First-principles data

| Compound | Symmetry | Case | Theory | Li–Si distance (3rd to 5th nearest Si among the neighbors of Li and of its initial site) [Å] | Li–Si stretching force constant for the 3rd to 5th nearest Si among the neighbors of Li and of its initial site [eV/Å²] | 6th shortest Li···Si contact distance among Si atoms adjacent to Li or to its initial position [Å] | Li–Si bond-stretching force constant (6th closest Si atom among the neighbours of Li and of its original site) [eV/Å²] | 7th shortest Li···Si contact distance among Si atoms adjacent to Li or to its initial position [Å] | Li–Si bond-stretching force constant (7th closest Si atom among the neighbours of Li and of its original site) [eV/Å²] |
|---|---|---|---|---|---|---|---|---|---|
| 4H-SiC | P6_3mc, No. 186 | point defect Li_{C}, 4H polytype, Li displaced from the quasi-cubic C site into a vacancy-interstitial-like configuration, q = +3 | r2SCAN | 2.36 | 3.6 | 2.39 | 3.2 | 3.69 | -0.1 |